First-principles data

Q: What does PBE give for sodium peroxide (space group P63/mmc, No. 194)?
A: The energy relative to the P-62m phase is 593.4 meV per atom.

Q: What does TPSS give for sodium disulfide (space group Pm-3m, No. 221) (remark: doubtful: it includes the strain energy of another functional's geometry)?
A: The energy relative to the P-62m phase is 363.5 meV per atom.

Task: estimate the PW91 result for WC-type tantalum nitride (remark: doubtful: it includes the strain energy of another functional's geometry).
Answer: energy relative to the P-62m phase 40.61 meV per atom